First-principles data

triclinic Co3PaO6 in P-1, No. 2
functional: r2SCAN+U shifted to the HSE06 gap
refractive index n (λ → ∞): 2.02
clamped-ion dielectric permittivity ε(∞): 4.06
real refractive index (589 nm): 2.13
long-wavelength Δn: 0.251
Δn(589 nm): 0.372
E_onset (direct absorption, α = 1/μm): 2.63 eV

orthorhombic La3Ni9Si2 in Immm, No. 71
functional: DFT-r2SCAN
DOS at the Fermi level: 0.63 per eV per atom